| Formula | System | Functional | Remark | Vertical defect level above E_v, charge state 0 to +1 [eV] | E_C − E_t, vertical transition 0 → +1 [eV] |
|---|---|---|---|---|---|
| amorphous Si2N2O | Cl on O's site, mean over sites | HSE06 | this method missed its lab check in oxides; a learned potential made the glass | 0.90 | 3.79 |